gallite (copper thiogallate), (110)-oriented surface, 7.6-Å-thick slab by revPBE+U (remark: doubtful: it includes the strain energy of another functional's geometry) -> γ_surf 0.3 J m⁻²
Cu₂LaSi₂ [I4/mmm], (100)-oriented surface, 8.2-Å-thick slab by PET-MAD-S 1.6 (machine-learned potential) -> γ_surf 1.4 J m⁻²
Au₂Pd [Cmcm], (001)-oriented surface, 6.2-Å-thick slab by PBE -> γ_surf 1.2 J m⁻²
AlIn₂Sb₂As [Imm2], (100)-oriented surface, 4.4-Å-thick slab by PET-OMat-S (machine-learned potential) -> γ_surf 0.3 J m⁻²
CaCdGeP2 [P63mc], (11-20) surface, 5.9 Å film by PBE (remark: doubtful: it includes the strain energy of another functional's geometry) -> γ_surf 0.7 J m⁻²
thortveitite-type cadmium pyrovanadate, (110)-oriented surface, 16.6-Å-thick slab by PET-MAD-S 1.6 (machine-learned potential) -> γ_surf 0.5 J m⁻²
CoPtO₂ [R3̄m], (112̄0)-oriented surface, 4.2-Å-thick slab by PBEsol -> γ_surf 2.0 J m⁻²
Al₂In₃P₄Sb [Cm], (010)-oriented surface, 6.2-Å-thick slab by PBE (remark: doubtful: it includes the strain energy of another functional's geometry) -> γ_surf 0.6 J m⁻²
sodium zinc antimonide [P4/nmm], (100)-oriented surface, 11.0-Å-thick slab by WC -> γ_surf 0.5 J m⁻²
CaRb₂H₄ [I4/mmm], (001)-oriented surface, 21.9-Å-thick slab by LDA (remark: doubtful: it includes the strain energy of another functional's geometry) -> γ_surf 0.2 J m⁻²
Ti2SiGe [P-6m2], (010) surface, 5.2 Å film by revPBE (remark: doubtful: it includes the strain energy of another functional's geometry) -> γ_surf 1.5 J m⁻²
CdO [Fm-3m], (001) surface, 14.1 Å film by r2SCAN+D3(BJ) (remark: doubtful: it includes the strain energy of another functional's geometry) -> γ_surf 1.0 J m⁻² [expt.: CdO (Fm-3m): mean surface energy = 0.5 J/m² (rough surface enthalpy from heat of dissolution of powder, heat of solution calorimetry)]
InScO₃ [R3̄], (0001)-oriented surface, 19.2-Å-thick slab by PBEsol -> γ_surf 1.2 J m⁻²
InBP₂ [R3m], (112̄0)-oriented surface, 5.4-Å-thick slab by LDA (remark: doubtful: it includes the strain energy of another functional's geometry) -> γ_surf 0.3 J m⁻²
AgPS₃ [C2/m], (110)-oriented surface, 17.0-Å-thick slab by SevenNet-0 (machine-learned potential) -> γ_surf 0.0 J m⁻²
MoW₂ [Cmmm], (010)-oriented surface, 9.5-Å-thick slab by r2SCAN (remark: doubtful: it includes the strain energy of another functional's geometry) -> γ_surf 3.9 J m⁻²